Computed values

r2SCAN predicts that Mn2NdBaO5 in P4/mmm, no. 123 (remark: 4f moments left out) has an energy of the lowest non-ferromagnetic order relative to the ferromagnetic state of -135 meV per magnetic atom.